Formula  Symmetry  System  Theory  Result
rhombohedral ordered Ge₁.₅Si₁.₅N₄  R3  -3.6% [0001] uniaxial strain  revTPSS  mean electron effective mass 0.36 electron masses
monoclinic ordered Mg₀.₅Zn₀.₅O  Cm  -  GLLB-SC  hole mass (harmonic mean over directions) 1.201 m_e
tetragonal CsV₂P₂  I4/mmm  -  DFT (PBE)  lowest optical phonon at the zone centre (negative if imaginary) 60.92 cm⁻¹
tetragonal Ba₂YCu₃O₈  P4/mmm  under an applied pressure of 4 GPa  DFT (PBEsol)  volume 12 Å³ per atom